First-principles data

Task: estimate the DD-PBE0 on HSE06 geometries result for Ir_Zr in monoclinic ZrO2 (charge -2, spin 1/2, about C1 symmetry, nucleus: Zr with 7 O at 2.05 to 2.34 Å, 3.63 Å from the atom with the most spin) (remark: this charge is never the stable one).
Answer: Voronoi atomic spin population ρ 0.008 electrons

Task: estimate the HSE06 result for Ge on Mg's site in MgO in Fm-3m (net spin 1 μB at charge +1 and 0 μB at charge 0) (remark: one charge is never the lowest (negative U); such values missed their lab check).
Answer: Franck–Condon shift d_FC in charge state +1, from the geometry of charge state 0 1.50 eV, Huang–Rhys factor on the q = +1 potential energy surface, starting from the q = 0 structure 20, effective vibrational energy ħΩ of the charge +1 state along the +1/0 configuration coordinate 69 meV, Franck–Condon shift d_FC in charge state 0, from the geometry of charge state +1 1.64 eV, Huang–Rhys factor on the q = 0 potential energy surface, starting from the q = +1 structure 21 and effective vibrational energy ħΩ of the charge 0 state along the +1/0 configuration coordinate 73 meV